DFT results

formula & space group & theory & result \\
\hline
NaLiCu$_{2}$Cl$_{4}$ & I$\bar{4}$2m & r2SCAN & theoretical minimum direct energy gap 2.06 eV \\
Ca(OH)I & C2/m & HSE06 & theoretical minimum direct energy gap 5.09 eV; bandgap calculated with spin–orbit coupling (SOC) 4.82 eV; theoretical lowest direct bandgap including spin-orbit interaction 4.89 eV \\